Computed values

## monoclinic Sr₃Ir₂Ga₄ (C2/m)
DFT-PBEsol results
lattice parameter a: 11.18 angstrom
unit-cell parameter b: 4.469 angstrom
c: 8.448 angstrom
mass density: 7.488 g/cm³
mean nearest-neighbour (NN) spacing: 2.706 angstrom
lattice parameter β (conventional cell): 103.2 °

## SnGe2Si2 (C2/m), (100) surface, 10.1 Å film, hydrogen-capped
DFT (LDA) results
IP: 4.64 eV

## ScCuZrSe4 (Imma), Cd substituting for Sc, 1 in 4
DFT-HSE06 results
calculated largest spacing between adjacent energy levels near the Fermi level: 0.599 eV
calculated HOMO-LUMO energy gap ΔEHL: 0.000 eV

## RaAs3 (C2/m), Cs substituting for Ra, 1 in 8
DFT-PBEsol results
substitutional energy: 1.34 eV

## γ2-Mn₅Al₈ (R3m), Mg replacing Mn (MgMn) (next to 6 Al and 6 Mn), 1/10 substitution
r2SCAN+rVV10 results
average DOS within approximately ±0.4 eV of the Fermi level: 0.492 states/eV per atom
spin polarisation near the Fermi level: -25.08 %
maximum atom-resolved spin moment: 3.349 Bohr magnetons

## SrCoZnP (P4/nmm), neutral P vacancy, 32-atom cell
DFT-r2SCAN results
average DOS within approximately ±0.4 eV of the Fermi level: 0.574 states/eV per atom
maximum atom-resolved spin moment: 0.000 Bohr magnetons
spin polarisation near the Fermi level: 3.99 %

## tetragonal LiCa₂NTe (P4/mmm), neutral Cu interstitial (Cuᵢ), 30-atom host supercell
DFT-HSE06 results
calculated largest spacing between adjacent energy levels near the Fermi level: 1.177 eV
calculated HOMO-LUMO energy gap ΔEHL: 0.000 eV

## orthorhombic Hf₂TaAg (Ama2)
DFT-HSE06 results
remark: doubtful: it includes the strain energy of another functional's geometry
enthalpy of mixing ΔH_mix from the Pm3̄n end members Ta₃Ag and Hf₃Ag: -9.583 meV per atom

## monoclinic Co₂AuAgSn₄ (P2/m), neutral Co on the Sn site (CoSn) (next to 2 Ag, 1 Au, 3 Co and 3 Sn), 32-atom host supercell
DFT-r2SCAN results
remark: doubtful
mean outward relaxation of the nearest neighbours around the defect: -0.091 angstrom
largest displacement of a host atom: 0.202 angstrom

## rhombohedral RuPt (R3̄m)
DFT-r2SCAN results
average DOS within approximately ±0.2 eV of the Fermi level: 1.349 states/eV per atom
mean Fermi speed: 4.486 10⁵ m/s

## Mg9In2Al (P4/mmm)
DFT-r2SCAN results
average DOS within approximately ±0.4 eV of the Fermi level: 0.382 states/eV per atom

## Hf3Ta4NbC8 (Cm), neutral Ta vacancy (site 4 of 4), 48-atom cell, from the pure elements
DFT-PBEsol results
defect formation energy: 4.99 eV

## orthorhombic TiMoSi (Pnma)
DFT-PBEsol results
θD^el: 547.3 K

## Y8Ge3TeSe4 (R-3m), I substituting for Se (site 1 of 2), 1 in 8
PET-MAD-S 1.6 (machine-learned potential) results
substitutional energy: 2.68 eV

## tetragonal AgCuAl₂S₄ (I4̄2m)
DFT-HSE06 results
remark: doubtful: it includes the strain energy of another functional's geometry
formation energy: -0.91 eV atom⁻¹

## tetragonal B₂NP (100) (P4̄m2), 4.3 Å slab
DFT-r2SCAN results
E_vac − EF: 5.67 eV